the reaction Sc(Me-amd)Cp2* → Sc(CH3NC(CH3)NCH2)Cp2* + H* on Al/Sc-terminated Al3Sc(111) precovered with 10.3 Sc per nm², 2.03 nm² cell, Me-amd: N,N'-dimethylacetamidinate by optB88-vdW//rev-vdW-DF2 (remark: the same calculation in rev-vdW-DF2 missed its lab check on clean surfaces' barriers; the program warned about an electronic state; an adsorbate's ring lies on the surface, and has nearly left its metal; an adsorbed state may be short-lived; it may split as it lands; further bonds break past the saddle) -> E<sub>a</sub> from the adsorbed reactant 0.18 eV
surface reaction COH* → CO* + H* over ZrSi<sub>2</sub>(021), Si-terminated, axes c < a < b by optB88-vdW//rev-vdW-DF2 (remark: the same calculation in rev-vdW-DF2 missed its lab check) -> E<sub>a</sub> from the adsorbed reactant 0.49 eV
the reaction AlCpCl* → Al(Cp)* + Cl* on Al/Cu-terminated η2-CuAl(001) (axes b < c < a) by RPBE//rev-vdW-DF2 -> E<sub>a</sub> from the adsorbed reactant 0.20 eV
Cl loss from adsorbed Al(CH<sub>3</sub>)<sub>2</sub>Cl to give Al(CH<sub>3</sub>)<sub>2</sub>* and Cl* on the Al/Ni termination of NiAl(110) after preadsorption of 7.5 CH<sub>3</sub>/nm², slab cell with a surface area of 0.94 nm² by r2SCAN+rVV10//rev-vdW-DF2 (remark: the same calculation in rev-vdW-DF2 missed its lab check on clean surfaces' barriers; an adsorbed state may be short-lived; the layer has a lower arrangement that the search missed; the barrier may be far too high, as the path may not begin at the reactant's lowest pose; the layer rearranges into a higher form than its reference, and a lower one may exist) -> E<sub>a</sub> from the adsorbed reactant 0.79 eV